ordered Mg0.5Cd0.5Te0.25Se0.75 in C2 by r2SCAN -> B_0 47 GPa
Rb4HgS3 in Cc, (001) surface by r2SCAN (remark: may be polar) -> surface energy σ 0.30 J/m2
PbGa2O4 in Ama2 by r2SCAN -> ΔH_f -1.85 eV/atom
Cu5Cr2O10 in P-1 by r2SCAN -> B_0 63 GPa
HfV3O9 in Cc by PBEsol+DMFT at 600 K -> magnetic-ion character at the poorer band edge in DMFT, set to 0 if gapless or if a wide band determines the gap 37 %
Ba2BiIrO6 in R-3 by r2SCAN -> B_0 137 GPa
Ba4In6O13 in Iba2, (211) surface by PBEsol -> surface energy σ 0.88 J/m2
NdRuSi3 in I4mm by the RPA on formation and cohesion (on r²SCAN's orbitals) -> RPA formation energy -0.60 eV/atom